Computed values

r2SCAN+rVV10 run on MgHgTe2 (P3m1, no. 156) finished: Pugh's ductility index (B/G) = 3.23, vl = 3.13 km/s, shear-wave speed cs = 1.46 km/s, Debye sound velocity vD = 1.65 km/s, θD = 151 K, κ_min = 0.32 W m-1 K-1
DFT (r2SCAN) run on BaCoRhAs2 (I-4m2, no. 119) (remark: metallic, and in good metals electrons carry most of the heat) finished: Pugh's ductility index (B/G) = 2.02, vl = 4.09 km/s, shear-wave speed cs = 2.24 km/s, Debye sound velocity vD = 2.49 km/s, θD = 269 K, κ_min = 0.63 W m-1 K-1
DFT (r2SCAN) run on Sr2CrPt3As4 (P-4m2, no. 115) (remark: metallic, and in good metals electrons carry most of the heat) finished: Pugh's ductility index (B/G) = 2.56, vl = 4.08 km/s, shear-wave speed cs = 2.07 km/s, Debye sound velocity vD = 2.32 km/s, θD = 254 K, κ_min = 0.62 W m-1 K-1
DFT (r2SCAN) run on NbW2 (P-3m1, no. 164) (remark: metallic, and in good metals electrons carry most of the heat) finished: Pugh's ductility index (B/G) = 2.44, vl = 5.19 km/s, shear-wave speed cs = 2.67 km/s, Debye sound velocity vD = 2.99 km/s, θD = 350 K, κ_min = 0.91 W m-1 K-1
r2SCAN+rVV10 run on La2InBi (Cmcm, no. 63) (remark: metallic, and in good metals electrons carry most of the heat) finished: Pugh's ductility index (B/G) = 1.91, vl = 3.45 km/s, shear-wave speed cs = 1.92 km/s, Debye sound velocity vD = 2.14 km/s, θD = 194 K, κ_min = 0.38 W m-1 K-1
DFT (r2SCAN) run on VOs (Pm-3m) (remark: metallic, and in good metals electrons carry most of the heat) finished: Pugh's ductility index (B/G) = 2.08, vl = 5.75 km/s, shear-wave speed cs = 3.11 km/s, Debye sound velocity vD = 3.47 km/s, θD = 432 K, κ_min = 1.2 W m-1 K-1
r2SCAN+U run on CoMnCrO4 (P4122, no. 91) finished: Pugh's ductility index (B/G) = 2.60, vl = 7.33 km/s, shear-wave speed cs = 3.70 km/s, Debye sound velocity vD = 4.15 km/s, θD = 562 K, κ_min = 1.7 W m-1 K-1
DFT (r2SCAN) run on AgAlSi2O6 (C2/c, no. 15) finished: Pugh's ductility index (B/G) = 2.63, vl = 4.79 km/s, shear-wave speed cs = 2.41 km/s, Debye sound velocity vD = 2.70 km/s, θD = 341 K, κ_min = 0.96 W m-1 K-1
DFT (r2SCAN) run on alpha-Li2ZnGeS4 finished: Pugh's ductility index (B/G) = 2.08, vl = 5.07 km/s, shear-wave speed cs = 2.74 km/s, Debye sound velocity vD = 3.06 km/s, θD = 336 K, κ_min = 0.80 W m-1 K-1
DFT (r2SCAN) run on SnNb3O6 (P63/mcm, no. 193) (remark: metallic, and in good metals electrons carry most of the heat) finished: Pugh's ductility index (B/G) = 2.13, vl = 5.89 km/s, shear-wave speed cs = 3.17 km/s, Debye sound velocity vD = 3.53 km/s, θD = 435 K, κ_min = 1.2 W m-1 K-1
DFT (r2SCAN) run on Mg3In2 (R-3m, no. 166) (remark: metallic, and in good metals electrons carry most of the heat) finished: Pugh's ductility index (B/G) = 2.33, vl = 4.05 km/s, shear-wave speed cs = 2.11 km/s, Debye sound velocity vD = 2.36 km/s, θD = 246 K, κ_min = 0.56 W m-1 K-1
DFT (r2SCAN) run on Ti5Au2C3 (R-3m) (remark: metallic, and in good metals electrons carry most of the heat) finished: Pugh's ductility index (B/G) = 2.32, vl = 5.82 km/s, shear-wave speed cs = 3.04 km/s, Debye sound velocity vD = 3.41 km/s, θD = 430 K, κ_min = 1.2 W m-1 K-1
DFT (r2SCAN) run on Cu2SiS3 (Cmc21, no. 36) finished: Pugh's ductility index (B/G) = 2.22, vl = 5.95 km/s, shear-wave speed cs = 3.16 km/s, Debye sound velocity vD = 3.53 km/s, θD = 405 K, κ_min = 1.0 W m-1 K-1
r2SCAN+rVV10 run on LiH4IO6·H2O (P-1) finished: Pugh's ductility index (B/G) = 2.00, vl = 4.37 km/s, shear-wave speed cs = 2.40 km/s, Debye sound velocity vD = 2.67 km/s, θD = 386 K, κ_min = 1.2 W m-1 K-1
r2SCAN+U run on Cu2Fe3PdO8 (R-3m, no. 166) finished: Pugh's ductility index (B/G) = 2.93, vl = 6.59 km/s, shear-wave speed cs = 3.19 km/s, Debye sound velocity vD = 3.58 km/s, θD = 483 K, κ_min = 1.5 W m-1 K-1
r2SCAN+rVV10 run on C8H18N2NiP2S2 (P21/c, no. 14) finished: Pugh's ductility index (B/G) = 1.84, vl = 3.37 km/s, shear-wave speed cs = 1.89 km/s, Debye sound velocity vD = 2.11 km/s, θD = 287 K, κ_min = 0.83 W m-1 K-1